First-principles data

Within r2SCAN+rVV10//rev-vdW-DF2, atomic H adsorbed on Al/Ni-terminated NiAl(110) precovered with 12.8 H per nm² (0.94 nm² cell) (remark: the same calculation in rev-vdW-DF2 missed its lab check on clean surfaces) is found to have a H₂(g)-referenced formation energy of -0.11 eV and an E_ads − E_ads(clean surface), positive if weaker of 0.34 eV.
Within r2SCAN, an O vacancy near the interface of amorphous Al2O3 on ZnO(11-20) (1.7 Å into the amorphous Al2O3 from interface 1, at a site bonded to 3 Al, Fermi level at the VBM of ZnO, against O2 molecules) (remark: one site in one model; not checked against measurements) is found to have a formation energy, charge state +1 of 4.52 eV and a formation energy, charge state 0 of 6.41 eV.